Computed values

With ωB97X-D3(BJ), we obtain for gaseous InMe3(py) (name: trimethyl(pyridine)indium) a Hirshfeld charge q(In) of 0.48 e, a Hirshfeld partial charge on each Me ligand of -0.24 e and a Hirshfeld charge on the pyridine ligand of 0.25 e.

With ωB97X-D3(BJ), we obtain for gaseous InFBr⁺ (singlet, cation of: bromofluoroindium) a Hirshfeld charge q(In) of 1.12 e, a Hirshfeld charge q(F) of -0.23 e and a Hirshfeld charge q(Br) of 0.10 e.

Calculations on gaseous InCl3(NCMe) (name: (acetonitrile)trichloroindium) with ωB97X-D3(BJ) yield a Hirshfeld charge q(In) of 0.57 e, a Hirshfeld charge on each Cl atom of -0.28 e and a Hirshfeld charge on the acetonitrile ligand of 0.27 e.

Calculations on gaseous InMe(OiPr)⁻ (singlet, anion of: isopropoxo(methyl)indium) with ωB97X-D3(BJ) yield a Hirshfeld charge q(In) of -0.05 e, a methyl ligand charge (Hirshfeld) of -0.41 e and a net charge on the O-i-Pr group from Hirshfeld population analysis of -0.54 e.